According to GGA-PBEsol, Fe5Ni6Al (Immm) (+1.5% uniaxial strain along [001]) has a lattice constant a of 3.506 Å, a lattice constant b of 7.003 Å, a lattice constant c of 10.69 Å, a density of 8.329 g/cm³, a mean distance to the nearest neighbour of 2.450 Å and a shortest distance from Ni to its first shell of neighbours of 2.434 Å.
At the HSE level, Cd3S6Te2Zn5 (P3m1) (-1.6% (0001) biaxial strain) shows a lattice constant a of 4.022 Å, a lattice constant c of 27.05 Å, a density of 4.871 g/cm³, a mean distance to the nearest neighbour of 2.421 Å, a shortest distance from Te to its first shell of neighbours of 2.569 Å and a longest distance from Te to its first shell of neighbours of 2.806 Å.
According to r²SCAN, hematite (Fe2O3) (at 2.5 GPa) (remark: doubtful: the run may have ended in a false, metastable or unconverged electronic or spin state) has a lattice constant a of 4.777 Å, a lattice constant c of 13.11 Å, a density of 6.143 g/cm³, a mean distance to the nearest neighbour of 1.886 Å, a shortest distance from O to its first shell of neighbours of 1.886 Å and a longest distance from O to its first shell of neighbours of 1.952 Å. In the lab, Fe2O3 (hematite (α, corundum), R-3c) at ambient pressure shows a = 5.034, c = 13.75 Å. In the lab, Fe2O3 (trigonal, R-3c) at ambient pressure shows a density of 5240 kg/m³ (293 K).
At the GGA-PBEsol level, AsGeNiZr (P4/nmm) shows a lattice constant a of 3.715 Å, a lattice constant c of 9.108 Å, a density of 7.859 g/cm³, a mean distance to the nearest neighbour of 2.537 Å, a shortest distance from Ge to its first shell of neighbours of 2.627 Å and a longest distance from Ge to its first shell of neighbours of 2.868 Å.
According to r2SCAN+D3(BJ), F4Xe (I4/m) (at 4 GPa) has a lattice constant a of 5.266 Å, a lattice constant c of 4.857 Å, a density of 5.111 g/cm³ and a mean distance to the nearest neighbour of 1.960 Å. When F4Xe (monoclinic, P21/c) at ambient pressure is measured, the density is 4.04 g/cm³ (single crystal, from unit cell).
At the r²SCAN level, Mo3Si4C7 (R3m) (at 10 GPa) shows a lattice constant a of 3.059 Å, a lattice constant c of 56.57 Å, a density of 5.263 g/cm³, a mean distance to the nearest neighbour of 1.890 Å, a shortest distance from C to its first shell of neighbours of 1.839 Å and a longest distance from C to its first shell of neighbours of 2.082 Å.
According to r²SCAN, PtW8 (I4/mmm) (at 8 GPa) has a lattice constant a of 9.365 Å, a lattice constant c of 3.201 Å, a density of 19.71 g/cm³, a mean distance to the nearest neighbour of 2.697 Å, a shortest distance from W to its first shell of neighbours of 2.661 Å and a longest distance from W to its first shell of neighbours of 3.201 Å.
At the GGA-PBEsol level, Co2La2Mg (Cmmm) (uniaxial strain ε = -1.2% along [001]) shows a lattice constant a of 3.917 Å, a lattice constant b of 14.53 Å, a lattice constant c of 3.990 Å, a density of 6.140 g/cm³, a mean distance to the nearest neighbour of 2.692 Å and a shortest distance from Mg to its first shell of neighbours of 3.075 Å.